Computed values

compound  case  functional  remark  outward kinetic energy left to the HfClO(OH) once it has escaped (estimated after a recoil of 20.37 eV) [eV]
hydroxylated monoclinic HfO2(001), with 7.6 bridging OH per nm², then modified (OH replaced by Cl: 1.9 per nm²)  recoil ejection of HfCl from the surface, HfCl with 5 Hf-O bonds to the surface given a translational kick straight out along the normal, its Hf starting 2.25 Å under the highest atom, in a 1.06 nm² cell at 0 K  r2SCAN molecular dynamics  not checked against measurements; may be off, as the trajectory didn't conserve energy well  2.52